Formula & Space group & Case & Theory & Remark & Result \\
\hline
an O vacancy near the interface of GeO2 on Ge(001) & - & 0.4 Å into the amorphous GeO2 from interface 1, at a site bonded to 2 Ge & DFT-HSE06 & one site in one model & spin-only total magnetic moment of the supercell, charge state -2 0.00 μ_B; d$_{min}$(Ge–Ge) across the vacancy, q = -2 3.51 angstrom \\
amorphous InGaZnO$_{4}$ & - & Ga atom (bonded to 4 O; 3.54 Å from the defect) at an O vacancy holding one H (charge -1; as H on metal; the missing O was bonded to 1 In and 2 Ga; nearest metals Ga at 1.7 Å, Ga at 1.8 Å, In at 2.4 Å, Zn at 2.8 Å and Zn at 3.2 Å) & HSE06 on r²SCAN geometries & such values missed their lab check; a learned potential made the glass; metals trap two of the electrons, and in HSE06 such forms are almost never as stable as charge +1 & NQCC C_Q for Ga-71 -8.2 MHz \\
1T-HfS2 & P-3m1 & Ir on Hf's site, in the growth that favours it most, with chemical potentials relative to the elements of -0.39 eV for Ir and -4.21 eV for Hf & r²SCAN+rVV10 with HSE06 band edges & the defect may not keep this charge in a larger cell; not checked against measurements & formation energy at the VBM for charge state +1 1.74 eV \\
reaction of H$_{3}$PO$_{4}$ with TiF$_{3}$–OTi(OH)$_{3}$ (model compound for TiO$_{2}$) that cleaves the Ti–O linkage in aqueous solution & - & 3 further explicit waters, etchant at 1 mol/L, an alternative to the lowest path found, a path on which the metal first binds the new group & ωB97M-V/SMD//B3LYP-D4 & this method missed its lab check; the metal has fewer neighbors than in many solids, so may react far more easily than its film; the metal may hold too few waters; ωB97M-V's barriers on metals are below measured ones; forms with a further bridge, which can be much lower, were left out & ΔG‡(25 °C, largest rise from reactants or any earlier minimum) 56.3 kJ/mol \\
rutile TiO2 & P42/mnm & Mo on Ti's site, charge +1, spin 1/2, about Cs symmetry, nucleus: Ti with 6 O at 1.93 to 2.01 Å, 3.61 Å from the atom with the most spin, mean of 2 alike & DFT-HSE06 & hardly checked against measurements for such a metal; its structure isn't quite that of the measured centre & principal value of A(⁴⁷Ti) with the smallest magnitude -2.96 MHz; principal titanium-47 hyperfine parameter of intermediate magnitude -2.97 MHz; principal value of A(⁴⁷Ti) with the largest magnitude -4.30 MHz; core contribution to A$_{iso}$(⁴⁷Ti) 0.64 MHz \\
an O vacancy with added N near the interface of amorphous SiO2 on amorphous InGaZnO4 & - & 5.6 Å into the amorphous SiO2 from interface 1 & DFT-HSE06 & one site in one model; includes a wider rearrangement of the stack; an unsure charge correction; this method missed its lab check & defect level (+3/+2) above E$_{V}$ of a-InGaZnO$_{4}$ 1.09 eV \\
amorphous phase of In-Ga-Zn-O with 2:3:1 cation stoichiometry & - & O atom (bonded to 1 In and 2 Ga; to 2 In and 1 Ga without the defect; 2.82 Å from the defect) at interstitial H (charge -1; as a hydroxyl; nearest metals Ga at 2.3 Å, Ga at 2.4 Å, In at 2.7 Å, In at 2.8 Å and In at 3.0 Å) & DFT-r2SCAN & such values missed their lab check; a learned potential made the glass; metals trap two of the electrons, and in HSE06 such forms are almost never as stable as charge +1; includes a lasting rearrangement of the glass & ¹⁷O QCC (C_Q) 5.15 MHz; EFG asymmetry parameter η 0.42 \\
TiF4 adsorbed on Al-terminated γ-TiAl(110) precovered with 6.6 C2H5 per nm² & - & 1.37 nm² cell & optB88-vdW//rev-vdW-DF2 & the same calculation in rev-vdW-DF2 missed its lab check on clean surfaces; the surface itself rearranges; the layer rearranges into a higher form than its reference, and a lower one may exist; may include a further rebuilding of the surface & adsorption energy E$_{ads}$ (negative = bound) -0.20 eV; ΔE$_{ads}$ relative to the clean surface (positive = weaker adsorption) 2.45 eV \\
V$_{2}$N & No. 162 & Sb diffusion by exchange with a vacancy, on V's site, paired with a vacancy of V & RPBE on r²SCAN geometries & the same calculation in r2SCAN missed its lab check & Q at fixed vacancy concentration 1.94 eV \\
the fourth transition state in the aqueous cleavage of the Si-N bond of SiCl(OH)2-NHSiH3 (a cluster model of nitride with leftover Cl) by HF with H3PO4 & - & 3 further explicit waters, etchant at 1 mol/L, its parts already together, associative path; at this point: Si-O breaks & B3LYP-D4/C-PCM & - & interatomic distance r(Si-N) for the bond to the departing group 1.910 angstrom; imaginary-mode frequency ν$_{i}$ (magnitude) 48 cm-1 \\
sapphire (Al$_{2}$O$_{3}$) & - & Os$_{\mathrm{Al}}$ defect, charge +1, spin 1, about C1 symmetry, nucleus: O with 3 Al at 1.87 to 2.04 Å and 1 Os at 1.94 Å, 1.94 Å from the atom with the most spin & r²SCAN on HSE06 geometries & not fully relaxed; the sign means little, as η is near 1 & nuclear quadrupole coupling constant of ¹⁷O -3.17 MHz \\
wurtzite AlN & - & C$_{\mathrm{N}}$-Be$_{\mathrm{Al}}$ associate, charge +1, spin 1/2, about Cs symmetry, nucleus: N with 1 C at 1.53 Å, 1 Be at 1.68 Å and 2 Al at 2.02 Å, 1.53 Å from the atom with the most spin & PBEsol on HSE06 geometries & this charge is never the stable one & a$_{iso}$(¹⁴N) 1.22 MHz; ¹⁴N anisotropic hyperfine constant b (A∥ = a + 2b) 6.97 MHz; ¹⁴N nuclear quadrupole coupling constant 3.85 MHz; spin-up minus spin-down electron count in the atom's Voronoi cell 0.133 electrons \\
SiO$_{2}$(101) (α-cristobalite, 4.9 single silanols/nm²) & - & band of the bend of OH bonded to Si (mixed with the bend of CH bonded to two C and Hf; Si-O stretch of O bonded to Hf and Si; the higher in wavenumber of 2 such; one mode per cell) at the reacting site after the step O-H* + Hf(MeCp)2Me(OMe) → O-Hf(MeCp)2(OMe)* + CH4, 1.6 nm² cell & r²SCAN+rVV10 & not checked against measurements; the product may have lower forms & IR intensity per cell from the dynamic dipole normal to the surface 120 km/mol \\
amorphous phase of In-Ga-Zn-O with 5:1:3 cation stoichiometry & - & O atom (bonded to 3 In and 1 Zn; 3.21 Å from the defect) at interstitial H (charge +1; as a hydroxyl; nearest metals In at 2.5 Å, In at 2.6 Å, Zn at 2.6 Å, In at 2.7 Å and Zn at 2.7 Å) & HSE06 on r²SCAN geometries & such values missed their lab check; a learned potential made the glass & ¹⁷O QCC (C_Q) 1.98 MHz \\
gaseous TiF3(NMe2) & - & name: (dimethylamido)trifluorotitanium & binary-encounter-Bethe (BEB) theory on G0W0 levels//ωB97X-D3(BJ) & not checked against measurements & rate coefficient for ionization by electron impact (Maxwell–Boltzmann distribution, k_BT_e = 2 eV) 1.6e-16 m³/s; rate coefficient for ionization by electron impact (Maxwell–Boltzmann distribution, k_BT_e = 3 eV) 1.6e-15 m³/s; rate coefficient for ionization by electron impact (Maxwell–Boltzmann distribution, k_BT_e = 5 eV) 1.3e-14 m³/s; rate coefficient for ionization by electron impact (Maxwell–Boltzmann distribution, k_BT_e = 10 eV) 7.9e-14 m³/s \\
N(CH$_{3}$)$_{2}$-precovered (3.3 nm⁻²), Si-terminated NbSi$_{2}$(10$\bar{1}$2) with adsorbed NbCl$_{5}$ & - & 1.53 nm² cell & RPBE//rev-vdW-DF2 & the same calculation in rev-vdW-DF2 missed its lab check on clean surfaces; the layer rearranges into a higher form than its reference, and a lower one may exist; the search may have missed a lower arrangement of the layer & adsorption energy E$_{ads}$ (negative = bound) 1.13 eV \\